Relaxed structures from a DFT study of these cases:
- pseudomorphic Pd on bare cubic TaN(100)
- Pd (Fm-3m)

They can include metastable forms and reference structures, such as a clean host or a free molecule. Learned potentials proposed many of the starting structures, and made any amorphous part.

Whole layers (N3PdTa3), relaxed in r2SCAN+rVV10 with the first 2 atoms held:
7
Lattice="3.1022 0 0 0 3.1022 0 0 0 26.5" pbc="T T F"
Ta 0 0 2
N 1.551 1.551 2
Ta 1.576 1.576 4.118
N 0.028 0.028 4.238
N 1.582 1.582 6.322
Ta 0.028 0.028 6.63
Pd 0.039 0.039 8.973

Whole layers (N3PdTa3), relaxed in r2SCAN+rVV10 with the first 2 atoms held:
7
Lattice="3.1022 0 0 0 3.1022 0 0 0 26.5" pbc="T T F"
Ta 0 0 2
N 1.551 1.551 2
Ta 1.556 1.556 4.131
N 0.005 0.005 4.257
N 1.557 1.557 6.269
Ta 0.007 0.007 6.907
Pd 1.557 1.557 8.718

Whole layers (N3PdTa3), relaxed in r2SCAN+rVV10 with the first 2 atoms held:
7
Lattice="3.1022 0 0 0 3.1022 0 0 0 26.5" pbc="T T F"
Ta 0 0 2
N 1.551 1.551 2
Ta 1.929 1.929 4.159
N 0.396 0.396 4.528
N 1.945 1.945 6.311
Ta 0.341 0.341 6.813
Pd 1.741 1.741 8.684

Whole layers (N3PdTa3), relaxed in PBEsol with the first 2 atoms held:
7
Lattice="3.1022 0 0 0 3.1022 0 0 0 26.5" pbc="T T F"
Ta 0 0 2
N 1.551 1.551 2
Ta 1.552 1.552 4.119
N 0.001 0.001 4.247
N 1.551 1.551 6.262
Ta 0 0 6.831
Pd 1.549 1.549 8.631

Whole layers (N3PdTa3), relaxed in rev-vdW-DF2 with the first 2 atoms held:
7
Lattice="3.1022 0 0 0 3.1022 0 0 0 26.5" pbc="T T F"
Ta 0 0 2
N 1.551 1.551 2
Ta 1.545 1.545 4.147
N 3.095 3.095 4.253
N 1.543 1.543 6.299
Ta 3.095 3.095 6.941
Pd 1.551 1.551 8.77

Whole layers (N3PdTa3), relaxed in RPBE with the first 2 atoms held:
7
Lattice="3.1022 0 0 0 3.1022 0 0 0 26.5" pbc="T T F"
Ta 0 0 2
N 1.551 1.551 2
Ta 1.55 1.55 4.179
N 3.101 3.101 4.229
N 1.549 1.549 6.36
Ta 3.1 3.1 7.076
Pd 1.549 1.549 8.936

Whole layers (N3PdTa3), relaxed in RPBE with the first 2 atoms held:
7
Lattice="3.1022 0 0 0 3.1022 0 0 0 26.5" pbc="T T F"
Ta 0 0 2
N 1.551 1.551 2
Ta 1.915 1.915 4.338
N 0.395 0.395 4.853
N 1.954 1.954 6.52
Ta 0.366 0.366 7.082
Pd 1.798 1.798 9.031

Whole layers (N3Pd2Ta3), relaxed in r2SCAN+rVV10 with the first 2 atoms held:
8
Lattice="3.1022 0 0 0 3.1022 0 0 0 26.5" pbc="T T F"
Ta 0 0 2
N 1.551 1.551 2
Ta 1.959 1.959 4.213
N 0.412 0.412 4.721
N 1.95 1.95 6.468
Ta 0.387 0.387 6.852
Pd 1.92 1.92 8.64
Pd 0.378 0.378 10.279

Whole layers (N3Pd2Ta3), relaxed in PBEsol with the first 2 atoms held:
8
Lattice="3.1022 0 0 0 3.1022 0 0 0 26.5" pbc="T T F"
Ta 0 0 2
N 1.551 1.551 2
Ta 1.915 1.915 4.191
N 0.365 0.365 4.678
N 1.896 1.896 6.437
Ta 0.335 0.335 6.802
Pd 1.872 1.872 8.573
Pd 0.328 0.328 10.187

Whole layers (N3Pd2Ta3), relaxed in rev-vdW-DF2 with the first 2 atoms held:
8
Lattice="3.1022 0 0 0 3.1022 0 0 0 26.5" pbc="T T F"
Ta 0 0 2
N 1.551 1.551 2
Ta 1.913 1.913 4.242
N 0.361 0.361 4.782
N 1.901 1.901 6.531
Ta 0.34 0.34 6.912
Pd 1.878 1.878 8.718
Pd 0.334 0.334 10.395

Whole layers (N3Pd2Ta3), relaxed in RPBE with the first 2 atoms held:
8
Lattice="3.1022 0 0 0 3.1022 0 0 0 26.5" pbc="T T F"
Ta 0 0 2
N 1.551 1.551 2
Ta 1.876 1.876 4.287
N 0.32 0.32 4.878
N 1.864 1.864 6.643
Ta 0.305 0.305 7.024
Pd 1.845 1.845 8.88
Pd 0.3 0.3 10.639

Whole layers (N3Pd3Ta3), relaxed in r2SCAN+rVV10 with the first 2 atoms held:
9
Lattice="3.1022 0 0 0 3.1022 0 0 0 26.5" pbc="T T F"
Ta 0 0 2
N 1.551 1.551 2
Ta 1.947 1.947 4.203
N 0.393 0.393 4.724
N 1.93 1.93 6.486
Ta 0.371 0.371 6.841
Pd 1.916 1.916 8.642
Pd 0.367 0.367 10.269
Pd 1.92 1.92 11.776

Whole layers (N3Pd3Ta3), relaxed in r2SCAN+rVV10 with the first 2 atoms held:
9
Lattice="3.1022 0 0 0 3.1022 0 0 0 26.5" pbc="T T F"
Ta 0 0 2
N 1.551 1.551 2
Ta 1.948 1.156 4.205
N 0.395 2.709 4.726
N 1.934 1.171 6.488
Ta 0.375 2.731 6.844
Pd 1.921 1.185 8.645
Pd 0.375 2.734 10.271
Pd 1.929 1.181 11.778

Whole layers (N3Pd3Ta3), relaxed in PBEsol with the first 2 atoms held:
9
Lattice="3.1022 0 0 0 3.1022 0 0 0 26.5" pbc="T T F"
Ta 0 0 2
N 1.551 1.551 2
Ta 1.893 1.893 4.182
N 0.337 0.337 4.68
N 1.872 1.872 6.452
Ta 0.314 0.314 6.793
Pd 1.859 1.859 8.583
Pd 0.309 0.309 10.189
Pd 1.862 1.862 11.665

Whole layers (N3Pd3Ta3), relaxed in rev-vdW-DF2 with the first 2 atoms held:
9
Lattice="3.1022 0 0 0 3.1022 0 0 0 26.5" pbc="T T F"
Ta 0 0 2
N 1.551 1.551 2
Ta 1.901 1.901 4.231
N 0.347 0.347 4.77
N 1.887 1.887 6.534
Ta 0.328 0.328 6.894
Pd 1.87 1.87 8.714
Pd 0.322 0.322 10.39
Pd 1.875 1.875 11.933

Whole layers (N3Pd3Ta3), relaxed in RPBE with the first 2 atoms held:
9
Lattice="3.1022 0 0 0 3.1022 0 0 0 26.5" pbc="T T F"
Ta 0 0 2
N 1.551 1.551 2
Ta 1.872 1.872 4.276
N 0.316 0.316 4.862
N 1.861 1.861 6.643
Ta 0.303 0.303 7.005
Pd 1.845 1.845 8.873
Pd 0.298 0.298 10.65
Pd 1.851 1.851 12.287
